Computed values

Rb3TlH6 [P21/c] by a learned potential, on a structure that the potential relaxed and DFT didn't => mean atomic volume of the structure optimised with a machine-learned potential and not with DFT 19.12 Å^3/atom, MLIP formation energy (MLIP-relaxed structure, no DFT relaxation) 0.070 eV/atom, energy relative to competing phases from a machine-learning potential, on a geometry optimized with the potential but not with DFT 214 meV/atom